Computed values

According to r2SCAN+U, monoclinic Li3V2O4F2 (P21/m) has a valence band effective density of states N_v at 300 K of 1.1e+20 cm⁻³, a valence-band separation E_v1 − E_v2 within the VBM spin channel of 0.28 eV and an absolute energy difference between the majority- and minority-spin VBMs of 2.48 eV.
According to DFT (r2SCAN), hexagonal LaAg3 (P63/mmc) has a ratio of absorption cross-section to particle volume for a small sphere suspended in water at wavelengths of 400 to 700 nm of 32 μm²/μm³ and a ratio of absorption cross-section to particle volume for a small sphere suspended in water at wavelengths of 700 to 1350 nm of 4.1 μm²/μm³.
According to r2SCAN+rVV10 shifted to the HSE06 gap, C20H18O2 (P-1) has a direct absorption edge (α = 1 μm⁻¹) of 4.72 eV, a calculated absorption onset energy minus bandgap of 0.02 eV, a direct absorption edge (α = 10 μm⁻¹) of 5.35 eV, a coefficient of direct absorption for 589 nm light of 0.00 per μm and an ideal solar cell efficiency η (thickness L = 0.5 μm, direct absorption) of 0.0 %.
At the DFT (r2SCAN) level, tetragonal Cu2InGaSe4 (I-42m) shows an electron density-of-states effective mass of 0.039 m_e, an effective density of states in the conduction band at 300 K of 2e+17 cm⁻³, an energy separation to the next conduction band of 1.79 eV, a hole mass of 0.65 m_e, a hole DOS mass m_dh of 1.4 m_e and a valence band effective density of states N_v at 300 K of 4.3e+19 cm⁻³.
At the r2SCAN+rVV10 level, tetragonal CsTl2NbS4 (I-42m) shows a principal EFG component V_zz at the Cs site of -9.39 ×10²¹ V/m², an asymmetry parameter η of the Cs EFG tensor of 0.00, a magnitude of the Cs quadrupole coupling constant of 0.778 MHz, a highest pure quadrupole resonance frequency of cesium of 0.167 MHz, a principal EFG component V_zz at the Tl site of -15.8 ×10²¹ V/m² and an asymmetry parameter η of the Tl EFG tensor of 0.07.
At the DFT (r2SCAN) level, hexagonal SrRh6GeAs3 (P-6m2) shows an occupation n_4s per As atom of 1.6, an occupied As 4s band center relative to the Fermi level of -12.12 eV, an occupation n_4p per As atom of 3.5 and an occupied As 4p band center relative to the Fermi level of -4.63 eV.
At the DFT (r2SCAN) level, MgAu2Al (P63/mmc) shows an interband contribution to ε_2 at 0.5 eV of 39, an interband contribution to ε_2 at 0.75 eV of 19, an interband contribution to ε_2 at 1 eV of 8.4, an interband contribution to ε_2 at 1.25 eV of 8.7, an interband contribution to ε_2 at 1.5 eV of 19 and an interband contribution to ε_2 at 2 eV of 21.
At the DFT (r2SCAN) level, rhombohedral CsAuCl2 (R-3m) shows a r²SCAN bandgap excluding SOC of 4.02 eV.